Calculations on the (100) surface of tetragonal CaMgSb (space group I4/mmm) (8.8 Å film) with DFT (r2SCAN) (remark: doubtful: the gap is so narrow that the bands may be crossed or inverted) yield a theoretical E_gap of 0.02 eV.